First-principles data

crystal & system & functional & remark & electric quadrupole coupling constant C_Q of the O-17 nucleus [MHz] \\
\hline
low-density non-crystalline InGaZnO4 (mass density 5.24 g/cm³) & O atom (bonded to 3 Ga; to 2 Ga without the defect; 3.89 Å from the defect) at an O vacancy holding one H (charge -1; as H on metal; the missing O was bonded to 1 In, 1 Ga and 1 Zn; nearest metals Ga at 1.8 Å, Zn at 2.1 Å, In at 2.3 Å, Zn at 2.9 Å and Zn at 3.2 Å) & HSE06 on r2SCAN geometries & such values missed their lab check; a learned potential made the glass; it may ionize in a larger cell; metals trap two of the electrons, and in HSE06 such forms are almost never as stable as charge +1 & 3.31 \\